Calculations on orthorhombic chromium(III) oxychloride (CrOCl) [Pmmn, no. 59] with vdW-DF-C09 yield a m<sub>e</sub>* of 1.18 m_0.
Calculations on monoclinic MgCdZn<sub>8</sub>Se<sub>10</sub> (magnesium cadmium zinc selenide) [Pm, no. 6] with DFT (PBEsol) yield a m<sub>e</sub>* of 0.10 m_0.
With DFT (PBEsol), we obtain for monoclinic La<sub>2</sub>AlGaO<sub>6</sub> (lanthanum aluminum gallium oxide) [C2/m, no. 12] a m<sub>e</sub>* of 0.69 m_0.
With PBE+D3(BJ), we obtain for a 2D sheet of monoclinic Y<sub>2</sub>Bi<sub>2</sub>Se<sub>3</sub>Te<sub>3</sub> [Cm, no. 8] (1 layer) a m<sub>e</sub>* of 0.17 m_0.
Calculations on rhombohedral Mg<sub>2</sub>SnSiO<sub>6</sub> [R3, no. 146] with RPBE yield a m<sub>e</sub>* of 0.39 m_0.
Calculations on a 2D sheet of rhombohedral GeTiO<sub>3</sub> [R-3, no. 148] (1 layer) with DFT-LDA yield a m<sub>e</sub>* of 2.41 m_0.
With DFT-LDA, we obtain for La3YAl4O12 [Im-3m] a m<sub>e</sub>* of 0.53 m_0.
With revPBE, we obtain for rhombohedral ordered Si<sub>1.5</sub>Ge<sub>1.5</sub>N<sub>4</sub> [R-3m, no. 166] a m<sub>e</sub>* of 0.33 m_0.
With DFT (r2SCAN), we obtain for Sc2YAlSi4O14 [C2] (remark: doubtful) a m<sub>e</sub>* of 6.22 m_0.
With DFT (PBEsol), we obtain for monoclinic Sr<sub>2</sub>CaMgC<sub>4</sub>O<sub>12</sub> [Pm, no. 6] a m<sub>e</sub>* of 1.97 m_0.
Calculations on VAsO5 [Pmn21] with optB88-vdW (remark: doubtful) yield a m<sub>e</sub>* of 5.33 m_0.
Calculations on Sr2HfSnO6 [I4/m] with rSCAN yield a m<sub>e</sub>* of 0.39 m_0.